Calculated properties

| compound | space group | theory | mixing energy relative to BaRuIrGe2 and EuRuIrGe2 in the I-4m2 structure [meV/atom] | ν_H | v_L (polycrystal) [km/s] | polycrystalline transverse sound velocity [km/s] | Θ_D (elastic) [K] |
|---|---|---|---|---|---|---|---|
| BaEuRu2Ir2Ge4 | C222 | r²SCAN | 27.43 | 0.217 | 4.198 | 2.525 | 308.3 |